Calculations on SnS2 (tin(IV) sulfide) (space group R-3m) (+2.4% uniaxial strain along [1-100], other dimensions held) with DFT-LDA yield a strain energy of 5.008 meV atom⁻¹ and a uniaxial stress (tension positive) of 2.911 GPa. Calculations on Br2 Cs1 H1 (space group I4/mcm) (+1.5% shear strain between [110] and [001]) with GGA-PBEsol yield a strain energy of 0.116 meV atom⁻¹ and a shear component of the stress tensor of 0.076 GPa. With r²SCAN, we obtain for Al6 C3 N2 (space group R-3m) (+1% uniaxial strain along [1-100], other dimensions held) a strain energy of 1.051 meV atom⁻¹ and a uniaxial stress (tension positive) of 3.259 GPa. Calculations on Ge2 Pt3 Si1 Ti3 (space group Imm2) (+1.6% biaxial strain in the (001) plane, other dimensions held) with MACE-MPA-0 (machine-learned potential) yield a strain energy of 9.740 meV atom⁻¹ and an avg. in-plane stress (+ = tension) of 5.293 GPa. With GGA-PBEsol, we obtain for Pb2 S1 Sn1 Sr1 Te3 (space group Pm) (+1% uniaxial strain along [100]) a strain energy of 0.333 meV atom⁻¹ and a uniaxial stress (tension positive) of 0.341 GPa. With r²SCAN, we obtain for Au4 Mg3 Nb1 (space group P4/mmm) (-1% biaxial strain in the (001) plane) a strain energy of 1.144 meV atom⁻¹ and an avg. in-plane stress (+ = tension) of -1.072 GPa. Calculations on D022 VPt3 (space group I4/mmm) (+2.4% biaxial strain in the (001) plane, other dimensions held) with MEAM (force field) yield a strain energy of 30.97 meV atom⁻¹ and an avg. in-plane stress (+ = tension) of 13.80 GPa. With SevenNet-0 (machine-learned potential), we obtain for Ru1 Si1 Zr1 (space group Pnma) (-1.2% uniaxial strain along [001]) a strain energy of 0.615 meV atom⁻¹ and a uniaxial stress (tension positive) of -0.989 GPa. Calculations on BaPt3Cu2 (space group P6/mmm) (-1.2% uniaxial strain along [0001]) with PET-OMAD-S (machine-learned potential) yield a strain energy of 1.304 meV atom⁻¹ and a uniaxial stress (tension positive) of -1.995 GPa. With SCAN, we obtain for ordered SnS0.25Se0.75 (space group C2/m) (-0.8% uniaxial strain along [001]) a strain energy of 0.363 meV atom⁻¹ and a uniaxial stress (tension positive) of -0.503 GPa. Calculations on Ag2 Au7 In2 (space group C2/m) (-0.5% uniaxial strain along [001]) with MACE-MPA-0 (machine-learned potential) yield a strain energy of 0.068 meV atom⁻¹ and a uniaxial stress (tension positive) of -0.218 GPa. Calculations on Nb5 Te4 (space group I4/m) (+1% uniaxial strain along [001]) with GGA-PBEsol (remark: doubtful) yield a strain energy of 0.636 meV atom⁻¹. With r2SCAN+D3(BJ), we obtain for TiPt2S5Se (space group P3m1) (-1% biaxial strain in the (0001) plane) a strain energy of 2.562 meV atom⁻¹ and an avg. in-plane stress (+ = tension) of -1.976 GPa. Calculations on Bi1 F1 Sr1 Zn1 (space group P4/nmm) (+0.5% biaxial strain in the (001) plane) with Hartree-Fock yield a strain energy of 0.460 meV atom⁻¹ and an avg. in-plane stress (+ = tension) of 0.565 GPa. With PET-OMat-S (machine-learned potential), we obtain for Ti2GaN (space group P63/mmc) (+2.25% uniaxial strain along [0001], other dimensions held) a strain energy of 5.366 meV atom⁻¹ and a uniaxial stress (tension positive) of 5.597 GPa. Calculations on Co2 Si2 U1 (space group Fmmm) (+3% biaxial strain in the (001) plane, other dimensions held) with r²SCAN (remark: doubtful) yield a strain energy of 27.30 meV atom⁻¹ and an avg. in-plane stress (+ = tension) of 9.189 GPa. Calculations on β-HgS (space group F-43m) (-3.6% uniaxial strain along [111], other dimensions held) with r²SCAN yield a strain energy of 9.529 meV atom⁻¹ and a uniaxial stress (tension positive) of -3.200 GPa. With PET-OMat-S (machine-learned potential), we obtain for Ge2 Ni1 Pt1 (space group Pm) (+2.4% biaxial strain in the (100) plane) a strain energy of 9.449 meV atom⁻¹ and an avg. in-plane stress (+ = tension) of 3.920 GPa. With r²SCAN, we obtain for Cd4 Hg2 S3 Se3 (space group P3m1) (+0.8% biaxial strain in the (0001) plane) a strain energy of 0.831 meV atom⁻¹ and an avg. in-plane stress (+ = tension) of 0.711 GPa. Calculations on BaCu2Se2 (space group Pnma) (+1.5% biaxial strain in the (001) plane) with DFT-LDA yield a strain energy of 3.437 meV atom⁻¹ and an avg. in-plane stress (+ = tension) of 1.804 GPa. With GGA-PBEsol, we obtain for monoclinic silver(I) carbonate (+1.5% uniaxial strain along [100]) a strain energy of 0.148 meV atom⁻¹ and a uniaxial stress (tension positive) of 0.479 GPa. Calculations on γ-silicon nitride (-0.8% uniaxial strain along [110]) with r²SCAN yield a strain energy of 1.209 meV atom⁻¹ and a uniaxial stress (tension positive) of -5.474 GPa. Calculations on In2 N1 Sb1 (space group R3m) (+3% shear strain between [0001] and [11-20]) with PET-OMat-S (machine-learned potential) yield a strain energy of 0.718 meV atom⁻¹ and a shear component of the stress tensor of 0.305 GPa. Calculations on SrPdCu4 (space group P-6m2) (+1.5% biaxial strain in the (0001) plane, other dimensions held) with N12 yield a strain energy of 3.734 meV atom⁻¹ and an avg. in-plane stress (+ = tension) of 2.675 GPa. With MEAM (force field), we obtain for Co2 Fe1 Mn3 Ni6 (space group Pmm2) (+2% biaxial strain in the (001) plane) a strain energy of 8.525 meV atom⁻¹ and an avg. in-plane stress (+ = tension) of 5.890 GPa. With PET-OMat-S (machine-learned potential), we obtain for ordered PbS0.25Te0.75 (space group P4/mmm) (-1% uniaxial strain along [001]) a strain energy of 1.012 meV atom⁻¹ and a uniaxial stress (tension positive) of -0.990 GPa. Calculations on FeSn2 (space group I4/mcm) (-2.4% biaxial strain in the (001) plane) with PET-OMat-S (machine-learned potential) yield a strain energy of 12.98 meV atom⁻¹ and an avg. in-plane stress (+ = tension) of -4.818 GPa. With rev-vdW-DF2, we obtain for In6 S3 Se2 Te1 (space group P3m1) (-1% uniaxial strain along [11-20]) a strain energy of 0.518 meV atom⁻¹ and a uniaxial stress (tension positive) of -0.548 GPa. Calculations on stannite Cu2CdGeTe4 (+1.2% biaxial strain in the (001) plane) with GGA-PBEsol yield a strain energy of 1.370 meV atom⁻¹ and an avg. in-plane stress (+ = tension) of 0.687 GPa. Calculations on Cr2 O8 Sr3 (space group R-3m) (+1.5% uniaxial strain along [0001], other dimensions held) with MACE-MPA-0 (machine-learned potential) yield a strain energy of 1.609 meV atom⁻¹ and a uniaxial stress (tension positive) of 2.298 GPa. With MACE-MPA-0+D3(BJ) (machine-learned potential), we obtain for In1 S3 Si1 (space group P-31m) (+3% uniaxial strain along [1-100]) a strain energy of 5.467 meV atom⁻¹ and a uniaxial stress (tension positive) of 2.626 GPa. Calculations on SbS (space group P-3m1) (+1% biaxial strain in the (0001) plane, other dimensions held) with PBEsol+D3 (remark: doubtful: it relaxed to a cell whose proportions differ from the given one's by over 8%) yield a strain energy of 2.135 meV atom⁻¹ and an avg. in-plane stress (+ = tension) of 1.361 GPa.